Cs4SnTe3 (space group R3m) / r2SCAN+rVV10 / ρ: 3.77 g/cm3 / atomization energy per atom: 2.74 eV atom⁻¹
CaNa2Cl4 (space group No. 91), no spin / r2SCAN+rVV10 / ρ: 2.02 g/cm3 / atomization energy per atom: 3.79 eV atom⁻¹
Bi2Ca2O7 (space group No. 227) / r2SCAN / ρ: 6.50 g/cm3 / energy relative to competing phases: 20 meV/atom / atomization energy per atom: 4.44 eV atom⁻¹ / Fermi-level density of states: 0.23 per eV per atom
Pt3Sc2Sr (space group No. 191) / r2SCAN / ρ: 10.07 g/cm3 / energy relative to competing phases: 169 meV/atom / atomization energy per atom: 5.49 eV atom⁻¹ / Fermi-level density of states: 0.57 per eV per atom
Be4SiN4 (space group No. 6) / PBE / ρ: 2.91 g/cm3 / energy relative to competing phases: 47 meV/atom / atomization energy per atom: 5.58 eV atom⁻¹
orthorhombic cobalt hydroxide fluoride / r2SCAN / ρ: 4.22 g/cm3 / atomization energy per atom: 4.22 eV atom⁻¹
CuSiB6S2 (space group No. 12) / r2SCAN+rVV10 / ρ: 3.23 g/cm3 / atomization energy per atom: 5.48 eV atom⁻¹
ReHfSr2O6 (space group No. 87) / r2SCAN / ρ: 8.04 g/cm3 / atomization energy per atom: 6.43 eV atom⁻¹
D022 NbPd3 (space group I4/mmm) / r2SCAN / ρ: 11.21 g/cm3 / energy relative to competing phases: -41 meV/atom / atomization energy per atom: 5.12 eV atom⁻¹ / Fermi-level density of states: 0.46 per eV per atom
Na2SrCuF7 (space group Cmmm) / r2SCAN / ρ: 3.69 g/cm3 / energy relative to competing phases: 4 meV/atom / atomization energy per atom: 4.16 eV atom⁻¹
AlLaSiH (space group No. 129) / r2SCAN / ρ: 4.60 g/cm3 / energy relative to competing phases: 30 meV/atom / atomization energy per atom: 4.21 eV atom⁻¹ / Fermi-level density of states: 0.35 per eV per atom
Ce3Si2B12 (space group No. 65) / r2SCAN / ρ: 5.03 g/cm3 / energy relative to competing phases: 10 meV/atom / atomization energy per atom: 6.21 eV atom⁻¹ / Fermi-level density of states: 0.35 per eV per atom
thallium monosulfide (space group No. 62) / r2SCAN+rVV10 / ρ: 7.39 g/cm3 / atomization energy per atom: 3.00 eV atom⁻¹; vs observed: TlS (tetragonal, I4/mcm): density 7.62 g/cm³
Pd3NiCaO8 (space group No. 166) / r2SCAN+U / ρ: 5.20 g/cm3 / energy relative to competing phases: -7 meV/atom
barium antimonate (space group No. 162) / r2SCAN / ρ: 5.54 g/cm3 / energy relative to competing phases: -156 meV/atom
barium metatantalate (space group No. 162) / r2SCAN / ρ: 7.02 g/cm3 / atomization energy per atom: 7.15 eV atom⁻¹; vs observed: BaTa2O6 (hexagonal, P6/mmm): density 7.65 g/cm³ (experimental density)